Computed values

La₂Ni₂O₅ (P4₂/m, no. 84)
functional: r2SCAN+U
distance to the next valence band: 0.00 eV

Hg₆Ge₂O₇ (C2/m, no. 12)
functional: DFT-r2SCAN
distance to the next valence band: 0.19 eV

ZnC₄O₄·2H₂O (C2/c, no. 15)
functional: DFT-r2SCAN
distance to the next valence band: 0.03 eV

LiBi2InO6 (R3)
functional: DFT-r2SCAN
distance to the next valence band: 1.30 eV

NaZn(OH)₃·3H₂O (P-1, no. 2)
functional: r2SCAN+rVV10
distance to the next valence band: 0.03 eV

ZrTeO₅ (C2/c, no. 15)
functional: DFT-r2SCAN
distance to the next valence band: 0.21 eV

K₅AgO₂Te (P4/mmm, no. 123)
functional: r2SCAN+rVV10
distance to the next valence band: 0.00 eV

KZnAuSe₂ (Cmme, no. 67)
functional: r2SCAN+rVV10
distance to the next valence band: 0.80 eV